{"formula": "TaNb3S7Te", "sg": "Cm, no. 8", "xc": "vdW-DF-cx", "formation enthalpy [eV atom⁻¹]": -1.21}
{"formula": "HfZrCN", "sg": "P2/m, no. 10", "case": "25% unlike-species pairs, P2/m ordering", "xc": "PW91", "remark": "doubtful: it includes the strain energy of another functional's geometry", "formation enthalpy [eV atom⁻¹]": -1.44}
{"formula": "MoN (molybdenum mononitride)", "sg": "P63/mmc, no. 194", "xc": "PET-MAD-S 1.6 (machine-learned potential)", "formation enthalpy [eV atom⁻¹]": -0.51, "lab value": "MoN (phase not stated): formation enthalpy = -0.363 eV/atom"}
{"formula": "Ba2HfZrO6", "sg": "P4/mmm, no. 123", "xc": "SCAN", "remark": "doubtful: it includes the strain energy of another functional's geometry", "formation enthalpy [eV atom⁻¹]": -3.70}
{"formula": "Li7TaSe6", "sg": "R3", "xc": "LDA", "formation enthalpy [eV atom⁻¹]": -1.09}
{"formula": "MnAuZn2", "sg": "P4/mmm", "xc": "PET-OMat-S (machine-learned potential)", "formation enthalpy [eV atom⁻¹]": -0.09}
{"formula": "YSc5N6", "sg": "P-3m1, no. 164", "xc": "LDA", "formation enthalpy [eV atom⁻¹]": -2.34}
{"formula": "L12 Pt3Mn", "sg": "Pm-3m, no. 221", "case": "spin-polarized, FM", "xc": "LDA", "formation enthalpy [eV atom⁻¹]": -0.24}
{"formula": "Pb2GeSi5", "sg": "Cmm2, no. 35", "xc": "WC", "remark": "doubtful: it includes the strain energy of another functional's geometry", "formation enthalpy [eV atom⁻¹]": 0.27}
{"formula": "NiAu2In3", "sg": "P3m1, no. 156", "xc": "GGA-PBEsol", "formation enthalpy [eV atom⁻¹]": 0.03}
{"formula": "LiMoSe2", "sg": "R-3m", "xc": "GGA-PBEsol", "remark": "doubtful: it relaxed to a cell whose proportions differ from the given one's by over 8%", "formation enthalpy [eV atom⁻¹]": -0.59}
{"formula": "Sn5Ge3C2", "sg": "Cm, no. 8", "xc": "GGA-PBE", "formation enthalpy [eV atom⁻¹]": 0.54}
{"formula": "InAuAlAs3", "sg": "Cm", "xc": "PET-OMat-S (machine-learned potential)", "formation enthalpy [eV atom⁻¹]": -0.10}
{"formula": "Al5P2As3", "sg": "Imm2, no. 44", "xc": "GGA-PBEsol", "formation enthalpy [eV atom⁻¹]": -0.49}
{"formula": "SnZnO2", "sg": "P3m1, no. 156", "xc": "MACE-MPA-0 (machine-learned potential)", "remark": "doubtful: it relaxed to a cell whose proportions differ from the given one's by over 8%", "formation enthalpy [eV atom⁻¹]": -1.26}
{"formula": "La3Ru4Fe4B6", "sg": "Fmm2, no. 42", "xc": "GGA-PBEsol", "formation enthalpy [eV atom⁻¹]": -0.38}
{"formula": "SnGe4SeTe4", "sg": "Cm", "xc": "PET-OMAD-S (machine-learned potential)", "formation enthalpy [eV atom⁻¹]": -0.16}
{"formula": "Co2PdSi6", "sg": "I4/mmm, no. 139", "xc": "SevenNet-0 (machine-learned potential)", "formation enthalpy [eV atom⁻¹]": -0.42}
{"formula": "Na2VMo2O8", "sg": "P-1, no. 2", "xc": "PBE+U", "formation enthalpy [eV atom⁻¹]": -2.13}
{"formula": "Zr3Mo3C4Si2", "sg": "P-3m1, no. 164", "xc": "GGA-PBEsol", "remark": "doubtful: it includes the strain energy of another functional's geometry", "formation enthalpy [eV atom⁻¹]": -0.53}
{"formula": "Co2AuCu3Sn6", "sg": "P312", "xc": "MACE-MPA-0 (machine-learned potential)", "formation enthalpy [eV atom⁻¹]": -0.04}
{"formula": "AgPd2AuIn2", "sg": "P3m1", "xc": "GGA-PBEsol", "formation enthalpy [eV atom⁻¹]": -0.32}
{"formula": "W3MoTe8", "sg": "P-6m2, no. 187", "xc": "r2SCAN+rVV10", "formation enthalpy [eV atom⁻¹]": -0.14}
{"formula": "BaSrTa2O6", "sg": "Amm2, no. 38", "xc": "r²SCAN", "remark": "doubtful: it includes the strain energy of another functional's geometry", "formation enthalpy [eV atom⁻¹]": -2.96}
{"formula": "Ga6PAs5", "sg": "Cm, no. 8", "xc": "GGA-PBEsol", "formation enthalpy [eV atom⁻¹]": -0.33}
{"formula": "ZrSnSe4", "sg": "P-4m2, no. 115", "xc": "PET-OMat-S (machine-learned potential)", "formation enthalpy [eV atom⁻¹]": -0.65}
{"formula": "Li2Ca2PAs", "sg": "Pmm2, no. 25", "xc": "GGA-PBE", "formation enthalpy [eV atom⁻¹]": -0.91}
{"formula": "Eu3AlSb3", "sg": "Cmce", "xc": "PBE+U", "formation enthalpy [eV atom⁻¹]": -0.87}
{"formula": "51R-silicon carbide", "xc": "GGA-PBE", "remark": "doubtful: it includes the strain energy of another functional's geometry", "formation enthalpy [eV atom⁻¹]": -0.27, "lab value": "SiC (phase not stated): formation enthalpy = -65 kJ/mol, or -0.337 eV/atom (298 K)"}
{"formula": "TiTaO4", "sg": "Cmc21, no. 36", "xc": "SevenNet-l3i5 (machine-learned potential)", "formation enthalpy [eV atom⁻¹]": -2.72}
{"formula": "Sn4ZnS5", "sg": "I4/mmm, no. 139", "xc": "LAK", "remark": "doubtful: it includes the strain energy of another functional's geometry", "formation enthalpy [eV atom⁻¹]": -0.48}
{"formula": "Ti2Co2GeSi", "sg": "P-6, no. 174", "xc": "r²SCAN", "formation enthalpy [eV atom⁻¹]": -0.66}